Q: What does r2SCAN meta-GGA give for MoO2IBr (Cc)?
A: The r²SCAN bandgap excluding SOC is 0.57 eV.

Q: What does r2SCAN meta-GGA give for NaGdHgF6 (P3, trigonal)?
A: The on-site magnetic moment m_Gd is 6.88 Bohr magnetons.

Q: What does r2SCAN meta-GGA give for Sc4FeIn3 (P4/mmm)?
A: The mean atomic volume is 20.9 Å³/atom.

Task: estimate the r2SCAN meta-GGA result for Ca4SiN4 (P-1, triclinic).
Answer: main component V_zz of the EFG tensor at Si -1.10 ×10²¹ V/m² and asymmetry parameter of the electric field gradient at Si 0.95

Task: estimate the r2SCAN meta-GGA result for BaMg2 (P63/mmc).
Answer: shortest Mg–Mg distance 3.20 Å and shortest Ba–Mg distance 3.80 Å

Q: What does r2SCAN+U give for NaTl2CeBr6 (P21/c, monoclinic)?
A: The absolute local spin moment on Ce including SOC is 1.00 Bohr magnetons and the total spin magnetization with SOC is 0.99 μB per formula unit.

Q: What does r2SCAN meta-GGA give for BaCa3Ir (Pm-3m)?
A: The DOS at E_F with SOC is 0.49 per eV per atom.

Q: What does r2SCAN meta-GGA give for ZrWMo (Imma, orthorhombic)?
A: The interband ε_2 at 3 eV is 22 and the interband ε_2 at 5 eV is 11.

Q: What does r2SCAN meta-GGA give for Sc2Ir5InSi2 (P4/mbm)?
A: The interband ε_2 at 3 eV is 15 and the interband ε_2 at 5 eV is 11.

Q: What does r2SCAN meta-GGA give for YMgPt4 (F-43m, cubic)?
A: The shear modulus G is 68.5 GPa, the modulus of elasticity is 182 GPa, the Poisson's ratio (μ) is 0.33, the ρ is 13.8 g cm⁻³, the modulus of hydrostatic compression is 177 GPa and the universal anisotropic index is 0.21.

Q: What does r2SCAN+rVV10 give for Ba2Bi (Pnma, orthorhombic)?
A: The absolute local spin moment on Ba including SOC is 0.16 Bohr magnetons and the total spin magnetization with SOC is 0.97 μB per formula unit.

Task: estimate the r2SCAN+U+rVV10 result for CuMnI4 (I-4, tetragonal).
Answer: formation enthalpy -0.43 eV/atom

Task: estimate the r2SCAN meta-GGA result for Sr2Bi4Ti5O18 (P1, triclinic).
Answer: electron density-of-states effective mass 1.2 m_0, electron effective density of states (Nc) at room temperature 3.3e+19 cm⁻³, E_CB2 − E_CB1 0.18 eV, hole effective mass 4.6 m_0, valence band DOS mass 3.3 m_0 and effective valence band density of states (300 K) 1.5e+20 cm⁻³

Task: estimate the r2SCAN meta-GGA result for Hf2Co12Si7 (P-6, hexagonal).
Answer: per-atom electron population of the occupied Hf(5d) states 3.1, centre of gravity of the occupied Hf 5d states with respect to the Fermi energy -2.95 eV, per-atom electron population of the occupied Co(3d) states 8.0, centre of gravity of the occupied Co 3d states with respect to the Fermi energy -2.03 eV, per-atom electron population of the occupied Si(3p) states 3.0 and centre of gravity of the occupied Si 3p states with respect to the Fermi energy -4.21 eV

Q: What does r2SCAN meta-GGA give for TlSr2OsO6 (P1, triclinic)?
A: The m_e* (25° from [11−1]) is 2.5 m_0, the m_e* (24° from [1−11]) is 3.8 m_0 and the m_e* (18° from [011]) is 24 m_0.

Q: What does r2SCAN meta-GGA give for BaIrN (P42/mmc, tetragonal)?
A: The DOS at E_F with SOC is 0.33 per eV per atom.

Q: What does r2SCAN meta-GGA give for PtO2 (Pa-3)?
A: The ratio of bulk modulus to shear modulus is 1.96, the compressional wave velocity is 6.19 km/s, the sound velocity v_T (shear mode) is 3.41 km/s, the Debye velocity is 3.80 km/s, the θ_D is 527 K and the amorphous limit of the lattice thermal conductivity is 1.6 W/(m K).

Q: What does r2SCAN+rVV10 give for Sr2In2Bi2Sb (C2/m, monoclinic)?
A: The formation enthalpy is -0.58 eV/atom.

Task: estimate the r2SCAN meta-GGA result for Ca2Mg3Sn4 (Cmce, orthorhombic).
Answer: DOS at E_F with SOC 0.55 per eV per atom

Q: What does r2SCAN meta-GGA give for Hf6MnAs2 (P-62m, hexagonal)?
A: The elastic constant C11 is 230 GPa, the elastic constant C12 is 103 GPa, the elastic constant C13 is 93.9 GPa, the elastic constant C33 is 160 GPa and the elastic constant C44 is 99.2 GPa.

Q: What does r2SCAN meta-GGA give for Sc2FeNiC (P4/mmm, tetragonal)?
A: The per-atom electron population of the occupied Sc(3d) states is 1.9, the centre of gravity of the occupied Sc 3d states with respect to the Fermi energy is -1.95 eV, the per-atom electron population of the occupied Fe(3d) states is 6.7, the centre of gravity of the occupied Fe 3d states with respect to the Fermi energy is -2.21 eV, the per-atom electron population of the occupied Ni(3d) states is 8.9 and the centre of gravity of the occupied Ni 3d states with respect to the Fermi energy is -1.61 eV.

Q: What does r2SCAN+U+rVV10 shifted to the HSE06 gap give for Li2CaMnCl8 (P-1, triclinic)?
A: The calculated onset energy in excess of the band gap E_g is 0.11 eV, the optical absorption edge at 10 μm⁻¹ (direct transitions only) is 2.36 eV, the α_direct at λ = 589 nm is 8.3 per μm and the ideal PCE at 0.5 μm absorber thickness (direct transitions only) is 25.8 %.

Q: What does r2SCAN meta-GGA give for Ba6RhPt2Au (R3, rhombohedral)?
A: The formation enthalpy is -0.58 eV/atom.

Q: What does HSE06 hybrid DFT give for α-NaFeO2 (R-3m)?
A: The maximum absolute local magnetic moment on Fe (atomic-sphere integration) is 4.07 Bohr magnetons and the maximum absolute local magnetic moment on O (atomic-sphere integration) is 0.32 Bohr magnetons.
Experimentally, NaFeO2 (β, Pna21) has an ordered moment of 4.2 μB (for Fe, 290 K).